With r²SCAN, we obtain for Zn at the Σ5 (210)[001] symmetric tilt grain boundary in fcc Cu (substituting on the most open Cu site, one solute atom per 0.86 nm²) (remark: this method missed its lab check) a solute binding energy relative to a substitutional site in bulk Cu, negative if bound of -0.16 eV.